Q: What does r2SCAN give for SnNi9Ta2 [P4/mmm]?
A: The average Bader charge of Ta is 1.35 e, the average Bader charge of Ni is -0.35 e and the average Bader charge of Sn is 0.43 e.

Task: estimate the r2SCAN result for AlPd6Te [P4/mmm].
Answer: average interband ε₂ between 800 and 2500 nm 39

Q: What does r²SCAN+rVV10 shifted to the HSE06 gap give for ScNaFr2Br6 [Fm-3m]?
A: The n(0) is 1.82, the optical dielectric constant is 3.31, the index of refraction at 589 nm is 1.86, the Abbe no. is 28, the photon energy at which the direct absorption coefficient reaches 1 μm⁻¹ is 4.68 eV and the computed offset of the absorption onset above the band gap is 0.14 eV.

Q: What does r²SCAN+rVV10 give for BeTlNaF4 [P2_1/m]?
A: The effective mass of electrons in the layer plane is 0.72 m₀, the n-type DOS effective mass is 3.1 m₀, the effective conduction band density of states (300 K) is 1.3e+20 cm^-3, the energy difference between the first and second conduction bands is 0.11 eV, the effective mass (holes) is 2.1 m₀ and the hole effective mass parallel to the layers is 1.6 m₀.

Task: estimate the r2SCAN result for VMg2SbO6 [R3].
Answer: n-type DOS effective mass 6.3 m₀, effective conduction band density of states (300 K) 3.9e+20 cm^-3, energy of the next same-spin conduction band above the lowest conduction band 0.97 eV, effective mass (holes) 14 m₀, DOS effective mass m*_DOS (holes) 14 m₀ and N_V (300 K) 1.3e+21 cm^-3

Q: What does r2SCAN give for Ca2LaNi6Zn9 [P6/mmm]?
A: The bandwidth of hyperbolic dispersion is 0.00 eV and the average interband ε₂ between 800 and 2500 nm is 34.

Q: What does r²SCAN+rVV10 shifted to the HSE06 gap give for C4H5N2O3P [P2_1/c]?
A: The n (λ = 589 nm, E at 17° to c) is 1.51, the refractive index n_b at 589 nm is 1.77 and the refractive index at 589 nm in a direction 17° from the a axis is 1.83.

Q: What does r2SCAN give for Al4Ni2Fe [R-3m]?
A: The minimum Ni–Al interatomic distance is 2.42 Å and the minimum Fe–Al interatomic distance is 2.51 Å.

Q: What does r²SCAN+U+rVV10 give for NiSO3·6H2O [R3]?
A: The energy above hull (E_hull) is 28 meV/atom and the mass density is 2.08 g/cm³.
In experiments on it, the density is 2.027 g/cm³ (hexagonal, flotation).

Q: What does r2SCAN give for Al2Ag4Mg3 [C2/m]?
A: The number of electrons in occupied 4d states per Ag atom is 9.8, the normalized first moment of the occupied Ag 4d projected density of states about E_F is -5.61 eV, the number of electrons in occupied 3p states per Al atom is 3.1 and the normalized first moment of the occupied Al 3p projected density of states about E_F is -3.20 eV.

Q: What does r²SCAN+rVV10 give for LaMg2Bi2 [Cmcm]?
A: The ΔH_f is -0.61 eV/atom.

Task: estimate the r2SCAN result for Cu3AgSe3 [R-3].
Answer: L* 49, CIE a* 11, b* (CIELAB color) -6 and chroma (C*_ab) 13